1. Ba2NbRuO6 [Fm-3m]: GGA-PBE mixing energy relative to BaNbO3 and BaRuO3 in the Pm-3m structure -121.4 meV per atom, Poisson's ratio (Voigt–Reuss–Hill average) 0.280, polycrystalline longitudinal elastic wave velocity v_l 6.338 km/s, transverse elastic wave velocity in the polycrystal 3.505 km/s, Debye temperature Θ_D from the average sound velocity 488.1 K